Simulation summary

formula; space group; system; theory; result
monoclinic RbZnH₂Se₂O₆Cl; P2/c; F(O) center, site 4g at 0.03 0.22 0.93; HSE06 hybrid DFT; "donor level (0/+1) above E_v 2.68 eV; donor level (0/+1) below E_c 3.22 eV; acceptor level (-1/0) above E_v 3.41 eV; acceptor level (-1/0) below E_c 2.50 eV"
monoclinic P₂S₇; P2₁/c; F(S) center, site 4e at 0.45 0.1 0.62, in the growth that favours it most; r²SCAN+rVV10 with HSE06 band edges; formation energy with the Fermi level at midgap 1.32 eV
inverse perovskite InSc₃C; -; (111) surface plane, a half-occupied layer of C termination above Sc₃In; r2SCAN meta-GGA; γ_surf 2.13 J m-2
ThCr2Si2-type Co₂LaP₂; -; (101) surface plane, P termination above Co; r2SCAN meta-GGA; atom-projected moment m of the Co atoms closest to the surface 1.08 Bohr magnetons
Sr2SeS; P4/mmm; (001) surface, ending in SrSe over SrS and, on the other side, ending in SrS over SrSe; r²SCAN+rVV10; "mean surface energy γ 0.53 J m-2; E − E_VBM of occupied surface states 0.18 eV; azimuthally averaged mean surface stress (tensile > 0) 0.8 N/m"
trigonal CoBaO₂; P3₁21; (10-10) surface plane, a half-occupied layer of CoO termination above CoO, from the bulk band edges; r²SCAN+U; EA 2.26 eV
orthorhombic IrSrSi₂; Cmcm; (010) surface plane, Sr termination above Ir and, on the other side, Si termination above Si; r2SCAN meta-GGA; "mean surface energy γ 1.43 J m-2; azimuthally averaged mean surface stress (tensile > 0) 1.1 N/m"
Ba4AgAuO6; Cmcm; (100) surface, ending in O over O and 2 Ba; r2SCAN meta-GGA; surface relaxation Δz of the outer O atoms (relative to the slab center, outward positive) -0.06 Å